DFT results

DFT (r2SCAN) predicts that monoclinic SiO$_{2}$ (#9) (9 GPa) has a longest O bond length in the first coordination shell of 1.621 Å and a ΔV/V of -21.22 %.
DFT (PBEsol) predicts that hcp Ti (15 GPa) has a cell length a of 2.793 Å, a c of 4.431 Å, a density of 5.309 g/cc, an average nearest-neighbor distance ⟨d$_{NN}$⟩ of 2.740 Å, a shortest bond length from Ti to its first coordination sphere of 2.740 Å and a longest Ti bond length in the first coordination shell of 2.793 Å. Measurements on Ti (hcp, P63/mmc) at ambient pressure find a = 2.95, c = 4.71 Å. Measurements on Ti (α, hcp, P63/mmc) at ambient pressure find a density of 4.51 g/cm³ (293 K).